First-principles data

| Crystal | Space group | Case | Method | Remark | Result |
|---|---|---|---|---|---|
| the reaction TiI4* + H* → TiI3* + HI* on Al-terminated γ-TiAl(110) precovered with 8.8 H per nm² | - | 1.37 nm² cell | rev-vdW-DF2 | this method missed its lab check on clean surfaces' barriers; the barrier may be too high, as the path starts above the reactants' lowest state; the layer rearranges into a higher form than its reference, and a lower one may exist; the path's real top is probably higher; only an estimate, as no saddle converged | activation barrier from the separately adsorbed reactants 2.61 eV |
| otherwise clean Si(001)-2×1 with one C atom replacing the atom at the nearest equivalent top site not bonded to the site | - | reaction PH2* → PH* + H* (decomposition of an adsorbed fragment; the group's H moves to a surface Si atom that is two bonds from its site) at the two atoms of one dimer (Si-PH2 and Si-H), 2.36 nm² cell | HSE06-D3(BJ)//r2SCAN+rVV10 | r2SCAN+rVV10 missed its lab check on barriers; a bare dimer is flat rather than buckled in some state | activation barrier 1.07 eV; reverse barrier 0.77 eV |
| a-SiO₂ with 2.1 OSi(CH3)3 and 2.1 OH per nm² | - | recoil ejection of Si(CH3)3 from the surface, kick along the outward normal to the group Si(CH3)3 as a whole, which has 1 Si-O bond to the surface and whose Si lies 2.09 Å below the highest atom, 1.45 nm² cell at 0 K, one trajectory after a recoil of 11.59 eV | r2SCAN molecular dynamics | a learned potential made the glass | greatest force pulling the Si(CH3)3 back 4.26 eV/Å; rise of the Si(CH3)3 at the greatest force 0.630 Å; angle of its flight from the normal (as the Si(CH3)3 comes clear) 29 degrees; kinetic energy of its lateral motion (as the Si(CH3)3 comes clear) 0.32 eV; kinetic energy of its rotation and vibration (as the Si(CH3)3 comes clear) 0.20 eV; kinetic energy of the slab (as the Si(CH3)3 comes clear) 1.41 eV |
| beta-trisilicon tetranitride | P6₃/m | iridium substitutional on silicon (Ir_{Si}), charge -1, spin 1, about Cs symmetry, nucleus: Si with 4 N at 1.66 to 1.76 Å, 2.98 Å from the atom with the most spin, mean of 2 alike | PBEsol on HSE06 geometries | the ground state is unsure | net spin on the atom (in its Voronoi cell) 0.028 electrons |
| clean Ru(0001) | - | band of the in-plane vibration of H bonded to three Ru (the higher in wavenumber of 2 such; one mode per cell) at the reacting site after the step NMe2* → MeN=CH2* + H* (earlier: NMe2 is adsorbed alone), 1.0 nm² cell | rev-vdW-DF2 | such values missed their lab check in r2SCAN+rVV10; the product may have lower forms | harmonic wavenumber 829 cm-1 |
| interstitial Rh in amorphous Nb₂O₅ | - | charge +2, mean over cells' lowest sites | r2SCAN | a learned potential made the glass | Bader charge of Rh 1.08 e; net spin moment 1 μB |
| Ti in place of one Si atom in the top plane of the Si/Ti-terminated TiSi(210) surface | - | axes b < c < a | RPBE on rescaled rev-vdW-DF2 geometries | the same calculation in rev-vdW-DF2 missed its lab check on pure metals | substitution energy (Ti taken from solid Ti, Si returned to solid Si) 2.52 eV; segregation energy (from the like site 5.0 Å deep, negative if this site is favored) -0.11 eV |
| hydroxylated rutile SnO₂(110) at terminal and bridging OH coverages of 4.7 and 4.7 per nm² | - | reaction OH* + phenol → OPh* + H2O (surface group's replacement), 1.29 nm² cell | transition-state theory on r2SCAN+rVV10 | not checked against measurements; sensitive to the slab's thickness | log10 of the rate constant of crossing the barrier in s⁻¹ (from the adsorbed state, 100 °C) -2.6; log10 of the rate constant of crossing the barrier in s⁻¹ (from the adsorbed state, 200 °C) 0.7; log10 of the rate constant of crossing the barrier in s⁻¹ (from the adsorbed state, 300 °C) 2.8; log10 of the rate constant of crossing the barrier in s⁻¹ (from the adsorbed state, 400 °C) 4.3 |
| zincite (zinc monoxide) | - | vanadium substitutional on zinc, net spin 1 μB at charge +2 and 2 μB at charge +1 | DD-r2SCAN + one-dimensional multiphonon theory with HSE06 coupling | other routes probably dominate; such values missed their lab check badly, and real capture can be far faster | direct multiphonon capture cross-section at 300 K (hole capture at charge +1) 5.7e-21 cm² |
| wet-chemical scission of the scandium silicate model compound Sc(OH)₂(H₂O)–OSi(OH)₃ at its Sc–O bond by aqueous H₂O₂ along a pathway that conserves the O–O bond | - | 3 further explicit waters, etchant at 1 mol/L, a path on which the metal first binds the new group | ωB97M-V/C-PCM//B3LYP-D4 | this method missed its lab check; the metal has fewer neighbors than in many solids, so may react far more easily than its film; the metal may hold too few waters; ωB97M-V's barriers on metals are below measured ones; forms with a further bridge, which can be much lower, were left out | Gibbs energy barrier at 25 °C (largest rise from the reactants or any minimum reached first, even off the path) 43.4 kJ/mol; log10 of the Eyring rate per bond in s⁻¹ (25 °C, 1 mol/L of etchant) 5.2 |
| amorphous indium-gallium oxide (1:1 In:Ga) | - | O atom (neighbours Ga at 2.00 Å (which has 4 O), In at 2.15 Å (5 O), In at 2.24 Å (6 O), In at 2.39 Å (6 O); 2.19 Å from the defect) at an O vacancy (charge +2; the missing O was bonded to 1 In and 3 Ga; nearest metals Ga at 2.2 Å, Ga at 2.3 Å, Ga at 2.3 Å, In at 2.7 Å and Ga at 3.0 Å), 1 eV broadening, energy scale calibrated to ZnO's measured peak | r2SCAN with a full core hole | such values missed their lab check; a learned potential made the glass | onset of the O K-edge absorption (where the cross-section reaches 0.25 Mb) 531.56 eV; centroid of the O K-edge absorption (over 528 to 548 eV) 538.47 eV; peak energy of the O K-edge absorption (1st of 3 peaks) 532.9 eV; peak energy of the O K-edge absorption (2nd of 3 peaks) 536.3 eV; peak energy of the O K-edge absorption (3rd of 3 peaks) 540.2 eV |
| AlSb (aluminium antimonide) | F4̄3m | aluminum recoil atom, bonded to 4 Sb, 144-atom cell at 0 K, kicked along [1 1 0.17], 28° from pointing at a bonded neighbour, on a line that passes 0.5 Å from the Al atom 4.3 Å ahead, one trajectory after a recoil of 17.2 eV | r2SCAN molecular dynamics | - | number of vacant Al sites left 1; number of vacant Sb sites left 0.00; number of atoms left out of place (interstitial, shifted or on another element's site) 1; number of atoms that took a like atom's site 0.00; final distance of the struck atom from its site 6.6 Å |
| ordered Hf₀.₅Zr₀.₅O₂ | Pc | complex of an aluminum substitutional on hafnium and a tungsten substitutional on hafnium (Al_{Hf}–W_{Hf}), polar orthorhombic phase, Hf and Zr in alternate (001) planes, charge 0, spin 1/2, about C1 symmetry, nucleus: W with 7 O at 1.89 to 2.29 Å, part of the defect and with the most spin | HSE06 | transition-metal guests' couplings missed their lab check; much of the isotropic part may be the PAW potential's error; the PAW potential made test molecules' isotropic parts too large; the orbital term is left out, and may be large; the isotropic part lacks core polarization; in a test radical the isotropic part was over 25% off the all-electron value | isotropic ¹⁸³W hyperfine coupling a -179 MHz |
| bare Al(111) | - | reacted dicobalt hexacarbonyl tert-butylacetylene (rearranged), coverage 0.91 per nm² | r2SCAN on r2SCAN+rVV10 geometries | other products may be lower | work function with the adsorbate 3.99 eV |
| the third transition state in the aqueous cleavage of the Si-O bond of SiF3-OAl(OH)2(H2O) (a cluster model of a silicate of Al) by H3PO4 | - | 3 further explicit waters, etchant at 1 mol/L, associative path; at this point: Si-O forms | ωB97M-V/SMD//B3LYP-D4 | - | Si-O Wiberg bond order (bond to the leaving group) 0.51; intrinsic atomic orbital charge on the central Si 2.02 e; intrinsic atomic orbital charge on the leaving O -0.84 e |
| substitutionally P-doped Σ5 (210)[001] symmetric tilt GB in fcc Cu | - | one P atom per 0.14 nm² of boundary, pulled along its normal at 0 K with the lateral lattice held, 30-site bicrystal 3.6 Å across at its narrowest with boundaries 12 Å apart, strain counted from the clean bicrystal's length, tension positive | r2SCAN | - | normal stress (at 12% strain) 13.1 GPa; normal stress (at 15% strain) 11.8 GPa; normal stress (at 18% strain) 13.4 GPa |